According to HSE06, a Si dangling-bond site (backing atoms Si, Si, O) with incorporated chlorine in the vicinity of the interface of HfO<sub>2</sub> with (001)-oriented Si (depth 0.6 Å in the Si, lower (001) face against HfO<sub>2</sub>, interface 2) (remark: one site in one model) has a net spin moment (charge state 0) of 0.00 μB, a length of the Cl atom's shortest bond, to Si (charge state 0) of 2.082 Å and an intrinsic atomic orbital (IAO) charge of the Cl atom (charge state 0) of -0.27 e.
At the HSE06 level, a Ga dangling bond (backed by three N) with Si in place of the Ga near the interface of SiO2 on the polar faces of GaN (0.7 Å inside GaN from interface 1, SiO<sub>2</sub>/GaN on the (0001) Ga face) (remark: one site in one model) shows a net spin moment (charge state +2) of 0.00 μB, a length of the Si atom's shortest bond, to N (charge state +2) of 1.677 Å and an intrinsic atomic orbital (IAO) charge of the Si atom (charge state +2) of 1.51 e.
According to HSE06, a Ge dangling bond (backed by two Ge and one O) near the interface of HfO2 on Ge(001) (0.3 Å into the Ge from interface 2, the lower (001) face of Ge against HfO2) (remark: one site in one model) has a net spin moment (charge state -1) of 0.00 μB, a length of the Ge atom's shortest bond, to O (charge state -1) of 2.015 Å and an intrinsic atomic orbital (IAO) charge of the Ge atom (charge state -1) of 0.39 e.
At the HSE06 level, oxygen vacancy near the a-HfO<sub>2</sub>/a-InGaZn<sub>4</sub>O<sub>7</sub> interface (site with 1 In and 3 Zn neighbors in amorphous InGaZn<sub>4</sub>O<sub>7</sub>, 5.5 Å away from interface 1) (remark: one site in one model) shows a net spin moment (charge state +1) of 1 μB, a shortest distance across the vacancy, Zn-In (charge state +1) of 3.37 Å and a largest Hirshfeld spin of one atom, on In (charge state +1) of 0.28 μB.
According to HSE06, a single Mo atom adsorbed on a suspended 2H-MoTe<sub>2</sub> monolayer (remark: the same atoms are lower as another defect; may be a broken-symmetry spin state; such sites, shapes and spins missed their lab check) has a net spin moment (charge -1) of 5 μB.
According to HSE06, oxygen vacancy with incorporated fluorine near the interface between amorphous HfO<sub>2</sub> and the amorphous In<sub>2</sub>O<sub>3</sub> beneath it (depth in a-HfO<sub>2</sub> = 5.4 Å, relative to interface 1) (remark: one site in one model) has a net spin moment (charge state +1) of 0.00 μB, a length of the F atom's shortest bond, to Hf (charge state +1) of 2.112 Å and an intrinsic atomic orbital (IAO) charge of the F atom (charge state +1) of -0.48 e.
According to HSE06, V_O–2H complex near the interface of a-HfO<sub>2</sub> on a-InGa<sub>3</sub>Zn<sub>2</sub>O<sub>8</sub> (depth in a-InGa<sub>3</sub>Zn<sub>2</sub>O<sub>8</sub> = 1.4 Å, relative to interface 1) (remark: one site in one model; the passivant doesn't stay bonded at the defect) has a net spin moment (charge state +2) of 0.00 μB.
According to HSE06, extra O atom at an interstitial site near the amorphous Al<sub>2</sub>O<sub>3</sub>/amorphous InGaZn<sub>4</sub>O<sub>7</sub> interface (interface #2, 0.6 Å into a-InGaZn<sub>4</sub>O<sub>7</sub>, bonds: In ×1, O ×1, Zn ×1 for charge 0 and Al ×1, In ×2, Zn ×1 for charge -2) (remark: one site in one model) has a net spin moment (charge state -1) of 1 μB, a length of the O atom's shortest bond, to Al (charge state -1) of 1.892 Å, an intrinsic atomic orbital (IAO) charge of the O atom (charge state -1) of -0.85 e and a largest Hirshfeld spin of one atom, on O (charge state -1) of 0.62 μB.